am-SiO₂ with a surface OH concentration of 4.1 per nm², intact adsorbed CoCp(CO)2, at a coverage of 0.69/nm²
functional: r²SCAN on r²SCAN+rVV10 geometries
remark: one small patch, and a learned potential made the glass; the surface is metastable, as it has a lower form
adsorption-induced vacuum level shift ΔE_vac (relative to the surface without adsorbate): 0.15 eV